DFT results

We ran HSE on Ca3SrSiGeO8 (C2) and found that its avg. distance from Sr to its 6 NNs is 2.513 Å and its avg. distance from Ca to its 6 NNs is 2.399 Å. We ran HSE on GaRh2Mn (Fm-3m) (uniaxial strain ε = +0.75% along [001]) and found that its atomic volume is 13.9 Å3/atom. When RuTa2 (P4/mmm) is calculated with GGA-PBEsol (remark: without LO-TO splitting), the top zone-centre optical mode is 195 cm-1. When Al3Ni (C2/m) (uniaxial strain ε = +1% along [100]) is calculated with PET-OMAD-S (machine-learned potential), the lowest zone-center optical phonon frequency (negative if imaginary) is 91.85 cm-1. We ran r2SCAN-L on TlK3F4 (Pm-3m) and found that its atomic volume is 19.6 Å3/atom. We ran MVS on NiMo (Pmma) (strained +4.5% in shear between [001] and [100]) and found that its calculated energy band gap is 0.00 eV. When Co2AuLa (R3m) is calculated with HSE (remark: doubtful: it relaxed to a cell whose proportions differ from the given one's by over 8%; without LO-TO splitting), the top zone-centre optical mode is 213 cm-1. We ran GGA-PBEsol on GaAl (Cm) (remark: doubtful: two programs disagree under PBEsol) and found that its ΔE_mix vs. R-3m Ga and R-3m Al is -35.14 meV per atom. When TaSc2Ru3 (P4/mmm) (on the lattice of TaTi2Ru3) is calculated with GGA-PBEsol (remark: without LO-TO splitting), the top zone-centre optical mode is 360 cm-1. We ran r2SCAN+D3(BJ) on RbCs3HFBr2 (Pm) (remark: doubtful: it includes the strain energy of another functional's geometry) and found that its enthalpy of mixing ΔH_mix from the P2/m end members Rb4HFBr2 and Cs4HFBr2 is 6.734 meV per atom. When SrCdBiF (P4/nmm) is calculated with GGA-PBEsol, the atomic volume is 23.8 Å3/atom. When CuCl3 (C2/m) (uniaxial strain ε = -1.2% along [001]) is calculated with PBEsol+D3(BJ), the magnetization M is 0.00 μB per atom. When Be4CdMgTe6 (P3m1) is calculated with SevenNet-0 (machine-learned potential) (remark: without LO-TO splitting), the top zone-centre optical mode is 461 cm-1. When BaScSe2F (P4/mmm) is calculated with GGA-PBEsol, the atomic volume is 23.2 Å3/atom. When TiGeO4 (Cmmm) (external pressure of 10 GPa) is calculated with GGA-PBEsol, the atomic volume is 9.5 Å3/atom. We ran GGA-PBEsol on GaZnAl4 (P4/mmm) (keeping the Mg4ZnGa lattice) and found that its calculated energy band gap is 0.00 eV.